Computed values

compound  space group  theory  largest atomic spin magnetic moment [μ_B]
Ce2ScLuO6  P3m1  HSEsol  0.972